DFT results

We ran DFT (PBEsol) on KYSO (space group P2/m) and found that its formation energy per atom is -2.3 eV/atom.
When Al_Fe (next to 8 Fe and 4 Ni) in Fe2CoNi2 (space group I4mm) (dopant: Al, 10%) is calculated with DFT (PBEsol) (remark: doubtful), the DOS near EF (about ±0.4 eV) is 1.144 states/eV per atom, the near-EF spin polarization is -38.06 % and the total spin moment ms of the cell is 34.24 Bohr magnetons.
We ran DFT (PBE) on Ti2SiGe (space group C2/m) (remark: doubtful: it includes the strain energy of another functional's geometry) and found that its formation energy per atom is -0.5 eV/atom.
We ran DFT (PBE) on CoPd(11-20) (space group R-3m) (t_film = 6.7 Å) and found that its surface energy is 1.7 J/m^2.
When Ti_Nb in HfNbCN (space group R3m) (site fraction 1/7) is calculated with DFT (PBE), the a-axis lattice constant is 3.186 Å, the cell length c is 15.69 Å, the ⟨d⟩ from the doped site to its 6 NNs is 2.221 Å and the relative change in mean atomic volume is -0.592 %.
We ran DFT (PBE) on V_Ta^× (site 1 of 2) in NaLiTa2O6 (space group R3) (cell size N_atoms = 40) and found that its total spin moment ms of the cell is 1 Bohr magnetons and its largest on-site spin moment is 0.262 Bohr magnetons.
When the (100) surface of NbTa (space group Cmmm) (8.2 Å film) is calculated with DFT (PBE) (remark: doubtful: it includes the strain energy of another functional's geometry), the surface energy is 2.4 J/m^2.
When MgZnO2 (space group P3m1) (under +2% of biaxial strain in the (0001) plane) is calculated with DFT (PBEsol), the a-axis lattice constant is 3.333 Å and the cell length c is 4.984 Å.
We ran CHGNet 0.3.0 (machine-learned potential) on L12 PdNi3(111) (t_film = 4.2 Å) and found that its surface energy is 1.5 J/m^2.
When RuB2(100) (space group Pmmn) (t_film = 7.1 Å) is calculated with DFT (PBEsol), the surface energy is 2.9 J/m^2.
We ran optB86b-vdW on B27 FeB(001) (t_film = 8.0 Å) and found that its net spin moment is 0.9 Bohr magnetons per atom.
We ran DFT (PBE) on Cl_S in CsLaS2 (space group R-3m) (site fraction 1/14) and found that its calculated largest Eg near the Fermi energy is 2.540 eV and its calculated gap between the highest occupied and lowest unoccupied levels is 0.000 eV.
When the (10-10) surface of Na3Cl2I (space group P-3m1) (11.0 Å film) is calculated with vdW-DF2, the E_vac − E_CBM is 2.9 eV.
When a neutral Ni vacancy in CoNiSi4 (space group R-3m) (24-atom cell, from the pure elements) is calculated with SevenNet-0 (machine-learned potential), the defect formation enthalpy ΔHf is 2.0 eV.
We ran DFT (PBEsol) on pyrite-type CdS2(001) (t_film = 12.6 Å) and found that its calculated lowest direct band-gap energy E_dir is 1.419 eV.
When CuAu-ordered Ga2AsP (space group P-4m2) is calculated with DFT (PBEsol), the Debye temperature derived from elastic moduli is 377.9 K.
When the (110) surface of ZnCdTe2 (space group I-42d) (8.9 Å film) is calculated with DFT (PBEsol), the surface energy is 0.3 J/m^2.
When Ti2TaVGe2Si6 (space group C2) is calculated with DFT (PBE), the DOS near EF (about ±0.4 eV) is 0.327 states/eV per atom.
When the (100) surface of GeSiO4 (space group Pmn21) (4.2 Å film) is calculated with DFT-LDA, the E_vac − E_CBM is 7.2 eV.
We ran MACE-MPA-0+D3(BJ) (machine-learned potential) on V_Bi^× (site 3 of 6) in Bi3Te2Se (space group P3m1) (36-atom supercell, referenced to the pure elements) and found that its defect formation enthalpy ΔHf is 1.4 eV.
We ran DFT (PBEsol) on In2GaAl3P6 (space group P31m) and found that its calculated Vickers hardness (empirical relation) is 6.105 GPa, its longitudinal wave velocity of the polycrystalline aggregate is 6.106 km/s, its isotropic aggregate VS is 3.362 km/s and its Debye temperature derived from elastic moduli is 398.7 K.
We ran DFT (PBE) on RuCo2 (space group P-3m1) and found that its volume is 12 Å³/atom.
We ran HSEsol on a (0001)-cut slab of AgCu3O2 (thickness ≈ 12 Å, indices referred to the ordered cell) and found that its ionization potential (IP) is 6.3 eV.
When Sc_Sb^× in ScGeSbTe4 (space group R3m) (cell size N_atoms = 28) is calculated with DFT-LDA (remark: doubtful), the DOS near EF (about ±0.4 eV) is 0.180 states/eV per atom.
When hcp Mg (space group P6_3/mmc) is calculated with r2SCAN meta-GGA, the DOS near EF (about ±0.4 eV) is 0.353 states/eV per atom.
When SnSiGe2(110) (space group I-42d) (4.2 Å slab, dangling bonds saturated with H) is calculated with HSE06@PBE, the calculated band gap is 2.6 eV.
We ran r2SCAN meta-GGA on ZrNbCN (space group R3m) and found that its DOS near EF (about ±0.2 eV) is 0.315 states/eV per atom and its average vF is 6.949 10⁵ m/s.
We ran DFT (PBEsol) on Pb2SSe(11-20) (space group R-3m) (t_film = 8.5 Å) and found that its E_vac − E_CBM is 3.5 eV.
We ran DFT (PBEsol) on Al substituting for Ni (next to 12 Ni) in CuNi7 (space group Fm-3m) (1 in 28) and found that its a-axis lattice constant is 6.960 Å, its ⟨d⟩ from the doped site to its 12 NNs is 2.479 Å and its relative change in mean atomic volume is 0.630 %.
We ran DFT-LDA on V_P^× (site 8 of 8) in GaAl7P8 (space group R3m) (cell size N_atoms = 48) (remark: doubtful: the moment doesn't fit the electron count, so bands are partly filled on this k-mesh) and found that its total spin moment ms of the cell is 0.805 Bohr magnetons and its largest on-site spin moment is 0.206 Bohr magnetons.
When GeCO4 (space group P1) is calculated with DFT (PBEsol), the formation energy per atom is -1.3 eV/atom.
We ran HSE06 hybrid DFT on a neutral Lu vacancy in CsLuS2 (space group P63/mmc) (32-atom cell) and found that its calculated gap between the highest occupied and lowest unoccupied levels is 0.000 eV.